First-principles data

Compound; Space group; System; Method; Remark; Result
La-for-Ti substitution in amorphous Ti38B25N37; -; unweighted average over sites; DFT-r2SCAN; a learned potential made the glass; "Bader charge of La 1.61 e; Bader volume of La 17.9 Å³; magnetic moment of La 0 μB; distance from La to its nearest atom 2.29 Å"
additional lanthanum atom in the amorphous MoN matrix; -; starting positions at the largest voids, after relaxation, mean over sites; DFT-r2SCAN; a learned potential made the glass; "Bader charge of La (at rest) 1.80 e; Bader volume of La (at rest) 18.1 Å³; magnetic moment of La (at rest) 0 μB; distance from La to its nearest atom (at rest) 2.35 Å"
NNb; #187; La on the Nb site; DFT-r2SCAN; -; "Bader charge of La 1.37 e; magnetic moment of La 0.15 μB; relaxation volume 11.4 Å³; shortest La-N distance 2.39 Å; shortest La-Nb distance 2.92 Å"
additional lanthanum atom in the amorphous Ir45Ta55 matrix; -; starting positions at the largest voids, after relaxation, mean over sites; DFT-r2SCAN; a learned potential made the glass; "Bader charge of La (at the easiest hop's saddle) 1.07 e; Bader volume of La (at the easiest hop's saddle) 19.3 Å³; magnetic moment of La (at the easiest hop's saddle) 0 μB; distance from La to its nearest atom (at the easiest hop's saddle) 2.70 Å"
hexagonal La2O3; #164; complex of F on the O site and Zr on the La site, 0 charge state, on the 6-fold coordinated O site (O–La = 2.73 Å); DFT-r2SCAN; -; "Bader charge of La (one atom 3.3 Å from the defect's centre) 2.09 e; Bader charge of O (one atom 3.4 Å from the defect's centre) -1.38 e; Bader charge of O (one atom 3.5 Å from the defect's centre) -1.42 e; Bader charge of O (mean over 2 atoms 3.6 Å from the defect's centre) -1.38 e; Bader charge of O (one atom 4.2 Å from the defect's centre) -1.36 e; Bader charge of La (mean over 2 atoms 4.3 Å from the defect's centre) 2.08 e"
W; Im-3m; La migration by the vacancy mechanism, on W's site, paired with a vacancy of W; DFT-r2SCAN; -; "Bader charge of La (at the transition state) 0.56 e; magnetic moment of La (at the transition state) 0 μB; relaxation volume (at the transition state) 4.2 Å³; shortest La-W distance (at the transition state) 2.76 Å"
CNb; #225; vacancy-assisted La migration, substituting for Nb, as a complex with a vacant Nb site; DFT-r2SCAN; -; "Bader charge of La (at the transition state) 1.46 e; magnetic moment of La (at the transition state) 0 μB; relaxation volume (at the transition state) 14.3 Å³; shortest La-C distance (at the transition state) 2.35 Å; shortest La-Nb distance (at the transition state) 3.04 Å"
additional lanthanum atom in the amorphous Cu50Ta50 matrix; -; starting positions at the largest voids, after relaxation, mean over sites; DFT-r2SCAN; a learned potential made the glass; "Bader charge of La (at the easiest hop's saddle) 1.04 e; Bader volume of La (at the easiest hop's saddle) 19.2 Å³; magnetic moment of La (at the easiest hop's saddle) 0 μB; distance from La to its nearest atom (at the easiest hop's saddle) 2.62 Å"
CTa; #225; vacancy-assisted La migration, substituting for Ta, as a complex with a vacant Ta site; DFT-r2SCAN; -; "Bader charge of La (at the transition state) 1.50 e; magnetic moment of La (at the transition state) 0 μB; relaxation volume (at the transition state) 20.3 Å³; shortest La-C distance (at the transition state) 2.34 Å"
additional lanthanum atom in the amorphous Si4O5N2 matrix; -; in the +3 charge state, mean over the most stable site of each cell; DFT-r2SCAN; a learned potential made the glass; "Bader charge of La 2.26 e; net spin moment 0.0 μB"
additional lanthanum atom in the amorphous WO3 matrix; -; in the +3 charge state, mean over the most stable site of each cell; DFT-r2SCAN; a learned potential made the glass; "Bader charge of La 2.34 e; net spin moment 0.0 μB"
additional lanthanum atom in the amorphous Mo2C matrix; -; starting positions at the largest voids, after relaxation, mean over sites; DFT-r2SCAN; a learned potential made the glass; "Bader charge of La (at the easiest hop's saddle) 1.00 e; Bader volume of La (at the easiest hop's saddle) 19.2 Å³; magnetic moment of La (at the easiest hop's saddle) 0 μB; distance from La to its nearest atom (at the easiest hop's saddle) 2.55 Å"